DD-r2SCAN predicts that Be on Hf's site in monoclinic HfO2 (space group P21/c) (net spin 0 μB at charge 0 and 1 μB at charge -1, in a metastable form at charge 0) (remark: it has rearranged away from the named sites; the same atoms are lower as another defect; a lower electronic state was found; one charge is never the lowest (negative U); the host also self-traps holes; such barriers missed their lab check, and real ones can be far lower) has a classical hole capture barrier at charge -1 from the configuration coordinate diagram of 0.35 eV.
HSE06 hybrid DFT gives an Os-on-Si substitution in beta-Si3N4 (net spin 1 μB at charge -1 and 0 μB at charge -2, in a metastable form at charge -1) (remark: one charge is never the lowest (negative U); the spin is unsure; from an extrapolated curve; such barriers missed their lab check, and real ones can be far lower) a classical hole capture barrier at charge -2 from the configuration coordinate diagram of 0.72 eV.
HSE06 hybrid DFT gives interstitial C in β-Ga2O3 (space group C2/m) (net spin 0 μB at charge 0 and 1 μB at charge -1, in a metastable form at charge 0) (remark: a lower electronic state was found; one vibration describes it poorly; the host also self-traps holes; such barriers missed their lab check, and real ones can be far lower) a classical hole capture barrier at charge -1 from the configuration coordinate diagram of 1.62 eV.
DD-r2SCAN predicts that a Cd-on-Ga substitution in GaN (net spin 1 μB at charge 0 and 0 μB at charge -1) (remark: such barriers missed their lab check, and real ones can be far lower) has a classical barrier for electron capture at charge state 0 (configuration-coordinate diagram) of 2.14 eV.
HSE06 hybrid DFT predicts that a N interstitial in low quartz (SiO2) (net spin 1 μB at charge -2 and 0 μB at charge -3, in a metastable form at charge -3) (remark: one charge is never the lowest (negative U); an unsure charge correction; one vibration describes it poorly; such barriers missed their lab check, and real ones can be far lower) has a classical barrier for electron capture at charge state -2 (configuration-coordinate diagram) of 0.34 eV, a non-radiative electron-capture barrier by Marcus theory, starting from charge state -2 of 0.14 eV and a nonradiative hole capture barrier in the Marcus approximation, charge state -3 before capture of 2.39 eV.
HSE06 hybrid DFT gives a Mo interstitial in 4H-SiC (space group No. 186) (net spin 2 μB at charge +2 and 1 μB at charge +1) (remark: the spin is unsure; the carrier changes its orbital on the way; from an extrapolated curve; such barriers missed their lab check, and real ones can be far lower) a classical hole capture barrier at charge +1 from the configuration coordinate diagram of 0.28 eV.
HISS predicts that an Ir-on-Ga substitution in ZnGaInO4 (space group No. 10) (with its cations ordered, net spin 1 μB at charge +1 and 2 μB at charge 0) (remark: such barriers missed their lab check, and real ones can be far lower) has a classical barrier for electron capture at charge state +1 (configuration-coordinate diagram) of 0.00 eV, a non-radiative electron-capture barrier by Marcus theory, starting from charge state +1 of 0.00 eV, a classical hole capture barrier at charge 0 from the configuration coordinate diagram of 0.40 eV and a nonradiative hole capture barrier in the Marcus approximation, charge state 0 before capture of 0.32 eV.
r2SCAN meta-GGA gives a defect pair of a H interstitial and a Sb-on-Si substitution in zincblende SiGe (an ordered alloy, net spin 0 μB at charge +2 and 1 μB at charge +1, in a metastable form at charge +1) (remark: one charge is never the lowest (negative U); the pair isn't bound at some charges; from an extrapolated curve; such barriers missed their lab check, and real ones can be far lower) a classical barrier for electron capture at charge state +2 (configuration-coordinate diagram) of 0.80 eV.
r2SCAN meta-GGA predicts that the Sb–vacancy pair in Si (net spin 0 μB at charge +1 and 1 μB at charge 0) (remark: the spin is unsure; such barriers missed their lab check, and real ones can be far lower) has a classical hole capture barrier at charge 0 from the configuration coordinate diagram of 0.00 eV and a nonradiative hole capture barrier in the Marcus approximation, charge state 0 before capture of 0.01 eV.
DD-r2SCAN predicts that Y on Al's site next to a vacancy of Al in wurtzite AlN (space group P63mc) (net spin 1 μB at charge -2 and 0 μB at charge -3, in a metastable form at charge -3) (remark: from an extrapolated curve; such barriers missed their lab check, and real ones can be far lower) has a classical hole capture barrier at charge -3 from the configuration coordinate diagram of 2.07 eV.
HISS predicts that an Al-on-In substitution in cubic In2O3 (on the In site with 6 O neighbours at a mean 2.19 Å, net spin 1 μB at charge +1 and 0 μB at charge 0, in a metastable form at charge 0) (remark: the carrier changes its orbital on the way; such barriers missed their lab check, and real ones can be far lower) has a classical barrier for electron capture at charge state +1 (configuration-coordinate diagram) of 0.13 eV and a non-radiative electron-capture barrier by Marcus theory, starting from charge state +1 of 0.22 eV.